Simulation summary

compound	method	result
gaseous [Li(OiPr)]2	PBE0-D3(BJ)	d_Li-O (central atom-ligand bond) 1.773 angstrom; intrinsic atomic orbital partial charge on the central lithium 0.87 e; QTAIM atomic charge q(Li) at the central atom 0.90 e; spacing between the two central atoms 2.243 angstrom
gaseous Li(OMe)	PBE0-D3(BJ)	d_Li-O (central atom-ligand bond) 1.580 angstrom; intrinsic atomic orbital partial charge on the central lithium 0.93 e; QTAIM atomic charge q(Li) at the central atom 0.91 e
gaseous [Li(OMe)]2	PBE0-D3(BJ)	d_Li-O (central atom-ligand bond) 1.769 angstrom; intrinsic atomic orbital partial charge on the central lithium 0.88 e; QTAIM atomic charge q(Li) at the central atom 0.90 e; spacing between the two central atoms 2.229 angstrom